Calculated properties

We ran ωB97M-V with measured sublimation enthalpies on the reaction Ir(MeCp)(cod)(g) + 9/2 CH3CH(CH3)OH(g) → Ir(s) + 9/2 CH3C(CH2)OH(g) + 7 C2H4(g) (cod: 1,5-cyclooctadiene) (remark: this method missed its lab check) and found that its Δ_rH(298 K) is 6.90 eV.
When the reaction Rh(EtCp)(CO)2* → Rh(CO)2* + (EtCp)* on Rh(111) precovered with 1.3 (EtCp) per nm² (1.57 nm² surface supercell) is calculated with harmonic transition-state theory on r2SCAN+rVV10//rev-vdW-DF2 (remark: the same calculation in rev-vdW-DF2 missed its lab check on clean surfaces' barriers; only an estimate, as no saddle converged; the slab's lower magnetic state isn't used; may be too fast, as any rise to the separated fragments isn't counted), the log10 of the forward rate coefficient in s⁻¹ at 200 °C is 3.7, the log10 of the forward rate coefficient in s⁻¹ at 300 °C is 5.2, the log10 of the forward rate coefficient in s⁻¹ at 400 °C is 6.3 and the log10 of the reactive sticking coefficient at 300 °C, neglecting site blocking by the layer is 0.0.
We ran transition-state theory on RPBE with rev-vdW-DF2's prefactor on a single Na atom adsorbed on the pristine β-Mo₂N(001) surface (remark: the same calculation in r2SCAN+rVV10 missed its lab check on barriers; only a scale, as the barrier is under 3 kT) and found that its k_hop per path along the easiest direction (T = 250 °C) is 1.3e+11 s⁻¹ and its k_hop per path along the easiest direction (T = 400 °C) is 2.4e+11 s⁻¹.
When the aqueous cleavage of the Ge-Ge bond of Ge(GeH3)3-GeH3 (a cluster model of germanium) by water (helped by H3PO4) (3 further explicit waters, etchant at 1 mol/L, direct path with no adduct) is calculated with LC-ωPBE-D3(BJ)/SMD//B3LYP-D4 (remark: this method missed its lab check; in ωB97M-V/SMD it lies below a neighboring minimum, so is no barrier from that side), the free energy of the hydrogen-transfer transition state TS2 with respect to the isolated reactants at 25 °C is 168.1 kJ mol⁻¹.
When a Zn atom (bonded to 4 O; 3.75 Å from the defect) at an O vacancy (charge +2; the missing O was bonded to 4 Zn; nearest metals Zn at 2.2 Å, Zn at 2.2 Å, Zn at 2.3 Å, Zn at 2.6 Å and In at 2.9 Å) in non-crystalline In-Zn oxide of metal composition In:Zn = 1:5 is calculated with r2SCAN (remark: not checked against measurements; a learned potential made the glass; without the cell's charged background, about 0.2 eV higher per unit of positive charge; with the core hole its sign may differ), the Zn 1s XPS binding energy shift (initial-state approximation) referenced to the mean of all Zn sites in the defect-free film is -0.13 eV and the initial-state Zn 1s core-level binding energy shift relative to the same atom in the defect-free structure is 0.03 eV.
We ran r2SCAN+rVV10 on a polar tetragonal (P4mm) PbTiO₃(001) slab between the (001) faces of two short-circuited rhodium electrodes (16 cation planes thick, ending in TiO2 below and PbO above, fcc Rh strained to fit the film, abrupt single-domain model, polarized away from the top interface, planes counted from the interface that the polarization points away from) (remark: not checked against measurements) and found that its local cation–anion polar displacement normal to the interface at cation plane 13 is 0.29 Å, its local cation–anion polar displacement normal to the interface at cation plane 14 is 0.22 Å, its local cation–anion polar displacement normal to the interface at cation plane 15 is 0.25 Å and its local cation–anion polar displacement normal to the interface at cation plane 16 is 0.21 Å.
We ran r2SCAN+rVV10 on the reaction O-H* + GeCl4 → O-GeCl3* + HCl (first ligand exchange) on hydroxylated α-Al₂O₃(0001) (15.3 bridging OH nm⁻²) (1.37 nm² surface cell) (remark: this method missed its lab check on barriers) and found that its reaction barrier with respect to the adsorbed initial state is 0.57 eV, its ΔE_TS (vs. separated reactants) is 0.07 eV and its overall ΔE‡ including the desorption step (greatest rise from any state to any that follows it) is 0.60 eV.
We ran r2SCAN on an O vacancy with Mg in place of Hf beside it near the interface of amorphous HfO2 on amorphous SiO2 (1.2 angstroms inside the HfO₂ (amorphous) from interface 1) (remark: one site in one model; shallow levels aren't counted; a nearby site is lower; a lower state of another sort isn't counted) and found that its equilibrium trap charge state with E_F at E_v of a-HfO₂ is 0.00 e and its stable charge state at the CBM of amorphous HfO₂ is -2 e.
We ran r2SCAN on V_O–S complex near the a-SiO₂/a-InGaZnO₄ interface (0.7 angstroms inside the InGaZnO₄ (amorphous) from interface 2) (remark: one site in one model; shallow levels aren't counted) and found that its equilibrium trap charge state with E_F at E_v of a-InGaZnO₄ is 2 e and its stable charge state at the CBM of amorphous InGaZnO₄ is 0.00 e.
When Cr on Ge's site at the 30° Shockley partial in Ge [Fd-3m] (Burgers vector 1/6⟨112⟩, line along ⟨110⟩, glide plane (111), core structure: glide set, with its core atoms paired along the line, one defect per 16.1 Å of line) is calculated with r2SCAN, the Cr nearest-neighbour distance at the dislocation core (q = -1) is 2.47 Å, the net atomic charge of Cr at the dislocation core from Löwdin population analysis, charge state -1 is 0.79 e, the local magnetic moment of Cr at the dislocation core, charge state -1 (Hirshfeld partitioning) is 3.41 Bohr magnetons, the distance from the dislocation core center to the most stable site, q = -1 is 3.0 Å and the Voronoi excess volume, before segregation, of its most favourable core site at charge -1 is 5.8 %.
When Nb on V's site in V2AlC [P63/mmc] is calculated with optB86b-vdW on r2SCAN geometries (remark: not checked against measurements), the heat of solution of niobium (references: bulk Nb and bulk V) is 0.30 eV.
We ran r2SCAN+rVV10 with HSE06 band edges on Br on Sb's site in AlSb [F-43m] (remark: spin-orbit coupling matters here, and is left out) and found that its charge-state transition level (0/2+) referenced to the VBM is 0.93 eV and its charge-state transition level (0/2+) under the CBM is 0.83 eV.
When the Hf_Si-Zr_Si associate in alpha-quartz O₂Si [P3₂21, no. 154] (charge -1, spin 1/2, about C1 symmetry, nucleus: O with 1 Hf at 1.92 Å and 1 Zr at 1.98 Å, 1.98 Å from the atom with the most spin) is calculated with r2SCAN on HSE06 geometries (remark: a lower, rearranged state exists), the Voronoi spin population of the atom is 0.082 electrons.
When Rh on Hf's site in HfZrO4 [Pc] (polar orthorhombic phase, Hf and Zr in alternate (001) planes, charge +1, spin 1, about C1 symmetry, nucleus: Zr with 7 O at 2.06 to 2.28 Å, 3.64 Å from the atom with the most spin) is calculated with r2SCAN on HSE06 geometries, the Voronoi spin population of the atom is 0.005 electrons.
We ran PBEsol on a (111) superlattice of rock-salt SrO and BaO (3 and 1 cation planes in turn, stress-free, space group R-3m, pseudocubic axes a ≤ b ≤ c) (remark: the same calculation in PBEsol on the r2SCAN+rVV10 structure missed its lab check) and found that its ε_∞,aa is 4.01, its ε_∞ along b is 4.01 and its electronic (ion-clamped) permittivity along c is 4.01.
We ran r2SCAN on HSE06 geometries on the point defect Os_Si in 4H-CSi [P6₃mc, no. 186] (4H polytype, charge -1, spin 1/2, on the hexagonal site of Si, about Cs symmetry, nucleus: Os with 4 C at 2.00 to 2.06 Å, part of the defect and with the most spin) (remark: transition-metal guests' couplings missed their lab check; the orbital term is left out, and may be large; the isotropic part lacks core polarization; in a test radical the isotropic part was over 25% off the all-electron value) and found that its axial part b of the ¹⁸⁹Os hyperfine interaction (A∥ = a_iso + 2b) is 77.7 MHz.
When Cl₂ on the bare AlN(101̄0) surface (coverage 1.08 per nm², reacted: split into Cl (on Al) and Cl (on N), 1 Cl-Cl bond opened) is calculated with HSE06-D3//r2SCAN+rVV10 (remark: not checked against measurements; other products may be lower), the energy change on reactive adsorption of the gas-phase molecule (negative if exothermic) is -3.80 eV.
When gaseous TaO(OtBu)2 (name: bis(tert-butoxo)oxotantalum) is calculated with ωB97M-V//ωB97X-D3(BJ) (remark: not checked against measurements), the AIE is 6.95 eV.
When the band of the antisymmetric C-H stretch of CH3 bonded to O (2 modes per cell) at the reacting site before the step OMe* → H2C=O* + H* (earlier: OMe is adsorbed alone) on bare ruthenium (0001) substrate (1.0 nm² supercell) is calculated with rev-vdW-DF2 (remark: such values missed their lab check in r2SCAN+rVV10), the harmonic freq. (intensity-weighted avg.) is 3012 cm-1.
We ran DD-RSH-CAM on the point defect Fe_Al in YAG (Al₅O₁₂Y₃) [Ia3̄d, no. 230] (24d Wyckoff site with 4 oxygen neighbors, average site–O distance 1.77 Å) (remark: the carriers may be the host's own; a charge may not be stable; a further charge may be stable; this method missed its lab check) and found that its highest stable charge state is 3 e.
We ran r2SCAN on an O atom (neighbours Ga at 1.81 Å (which has 3 O), Zn at 1.89 Å (4 O), Ga at 2.00 Å (5 O); 2.78 Å from the defect) at an O vacancy holding one H (charge +1; as H on metal; the missing O was bonded to 3 Ga; nearest metals Ga at 1.6 Å, Ga at 2.0 Å, Ga at 3.0 Å, Ga at 3.1 Å and Zn at 3.3 Å) in non-crystalline Ga-Zn oxide of metal composition Ga:Zn = 5:1 (remark: such values missed their lab check; a learned potential made the glass; includes a lasting rearrangement of the glass) and found that its ¹⁷O NMR quadrupolar coupling parameter C_Q is 3.65 MHz and its asymmetry parameter η of the electric field gradient tensor is 0.65.
When the first transition state in the aqueous cleavage of the Si-O bond of SiF3-OSi(OH)3 (a cluster model of SiO2) by acetic acid (3 further explicit waters, etchant at 1 mol/L, associative path; at this point: Si-O forms) is calculated with B3LYP-D4/C-PCM, the internuclear distance of the scissile Si–O bond to the leaving group is 1.596 Å, the imaginary frequency (absolute value) is 134 cm-1, the incipient Si–O bond length is 2.254 Å and the angle between the incoming and leaving groups at the reaction center is 82 deg.
We ran r2SCAN with half a core hole on an O atom (neighbours Ga at 1.83 Å (which has 4 O), Ga at 1.93 Å (5 O), In at 2.11 Å (5 O)) in non-crystalline In-Ga oxide of metal composition In:Ga = 1:2 (quenched structure 7, no defects, broadening of 1 eV, energy axis shifted so the ZnO peak matches experiment) (remark: such values missed their lab check; a learned potential made the glass) and found that its O K-edge absorption onset at a cross section of 0.25 Mb is 532.25 eV, its normalized first moment of the O K-edge XAS spectrum over 528–548 eV is 539.23 eV, its energy of the 1st of 4 peaks in the oxygen K-edge X-ray absorption spectrum is 534.6 eV, its hν at the 2nd of 4 O K-edge absorption maxima is 537.0 eV, its hν at O K-edge XAS peak 3 of 4 is 539.4 eV and its O K-edge XAS peak position (4th of 4 peaks) is 545.0 eV.
When a Mo vacancy near the interface of amorphous HfO₂ on monolayer MoS₂ (3.1 Å into monolayer MoS₂ from interface 2, site bonded to 6 S) is calculated with HSE06+D3(BJ) (remark: one site in one model; the carrier is trapped on other atoms nearby; not converged with the cell's size; a broken-symmetry spin state; this method missed its lab check), the optical charge transition level from +2 to +1 with respect to the VBM of single-layer MoS₂, positive upward is 0.98 eV, the E(q = +1, geometry of q = +2) − E(q = +1, relaxed geometry) is 0.16 eV, the optical charge transition level from +1 to +2 with respect to the VBM of single-layer MoS₂, positive upward is 0.62 eV, the E(q = +2, geometry of q = +1) − E(q = +2, relaxed geometry) is 0.19 eV and the ΔQ between the relaxed geometries of charge states +2 and +1 is 2.5 amu^½ Å.
When the point defect Ba_Ge in rutile GeO₂ is calculated with G₀W₀@r2SCAN + r2SCAN relaxation energies (remark: the host's gap may be too narrow; not converged with the cell's size; not checked against measurements), the charge-state transition level (−/0) referenced to the VBM is 1.51 eV and the charge-state transition level (2−/−) referenced to the VBM is 2.21 eV.
When Si(SiH₃)₂F-SiH₃ + HF + H₃O⁺ (aqueous Si–Si cleavage, Si cluster model) (with 3 extra water molecules treated explicitly, 1 mol L⁻¹ preassembled etchant, via an associative pathway) is calculated with B3LYP-D4/C-PCM (remark: this method missed its lab check), the ΔG at 25 °C from the lower to the upper of the two points defining the ωB97M-V barrier is 147.9 kJ mol⁻¹.
When gaseous Ta(NtBu)F3 (name: (tert-butylimido)trifluorotantalum) is calculated with G0W0@ωB97X-D3(BJ)//ωB97X-D3(BJ) (remark: not checked against measurements), the vertical ionization energy from occupied level 1 (counted from the HOMO, degenerate levels as one) is 10.0 eV, the vertical ionization energy from occupied level 2 (counted from the HOMO, degenerate levels as one) is 12.5 eV, the vertical ionization energy from occupied level 3 (counted from the HOMO, degenerate levels as one) is 12.9 eV, the vertical ionization energy from occupied level 4 (counted from the HOMO, degenerate levels as one) is 13.4 eV, the vertical ionization energy from occupied level 5 (counted from the HOMO, degenerate levels as one) is 14.1 eV and the vertical ionization energy from occupied level 6 (counted from the HOMO, degenerate levels as one) is 15.1 eV.
When a CuInP2S6-type monolayer of CuInP2Se6 (at +1% biaxial strain, uniform polarization reversal at fixed lattice) is calculated with r2SCAN (remark: not checked against measurements), the switching barrier is 176.47 meV per 10-atom cell.
When the band of the symmetric Sn-Cl stretch of Cl bonded to Sn (mixed with the motion of the slab's own bonds; 2 modes per cell) at the reacting site after the step SnCl4(g) → SnCl3* + Cl* (at two bonded surface atoms (bare Si and bare Si)) on Si(110) covered with hydrogen except at the reacting site (1.3 nm² supercell) is calculated with r2SCAN+rVV10 (remark: the product may have lower forms; less sure, as it couples to atoms that were held), the harmonic freq. (intensity-weighted avg.) is 354 cm-1 and the ν̃_harm with H replaced by ²H is 349 cm-1.
We ran RPBE on rescaled rev-vdW-DF2 geometries on substitutional Ir on one Al site 1.1 Å below the Al-terminated Al₃Ti(110) surface (remark: the same calculation in rev-vdW-DF2 missed its lab check on pure metals) and found that its Ir_Al defect formation energy with chemical potentials from solid Ir and solid Al is -0.55 eV and its segregation energy E_seg with respect to the same type of site at a depth of 4.0 Å (negative if this site is favoured) is -0.73 eV.
We ran optB86b-vdW on r2SCAN geometries on a Zn substitutional on B in titanium diboride [P6/mmm, #191] (remark: not checked against measurements; may not be converged with the cell's size) and found that its heat of solution of zinc (references: bulk Zn and bulk B) is 4.11 eV.
We ran HSE06 on Ca on Ga's site next to a vacancy of O in β-Ga2O3 [C2/m] (charge 0, spin 1/2, on the O site with 3 Ga at a mean 1.91 Å and the Ga site with 6 O at a mean 2.00 Å, about C1 symmetry, nucleus: Ca with 5 O at 2.14 to 2.31 Å, part of the defect, 3.21 Å from the atom with the most spin) (remark: this charge is never the stable one; the isotropic part lacks core polarization) and found that its A_iso(⁴³Ca) is -27.5 MHz and its anisotropic ⁴³Ca hyperfine constant b (A∥ = a + 2b) is -3.09 MHz.